Calculated properties

Within HSE06 on r2SCAN geometries, an O vacancy (charge +1; the missing O was bonded to 1 In, 1 Ga and 1 Zn; nearest metals In at 2.0 Å, Zn at 2.0 Å, Ga at 2.6 Å, Ga at 3.2 Å and In at 3.8 Å) in a-InGaZnO$_4$ model prepared by cooling at 3 K/ps (remark: not checked against measurements; a learned potential made the glass; it may ionize in a larger cell; this form is never the stable one in HSE06) is found to have a standard deviation of the full EPR spectrum due to In, Ga and H hyperfine splittings of 592.8 mT, an rms EPR linewidth ΔB$_{rms}$ (whole pattern, In, Ga and H hyperfine structure, top-contributing nucleus left out) of 19.9 mT and a spin PR (fraction of the ~170-atom supercell) of 0.024.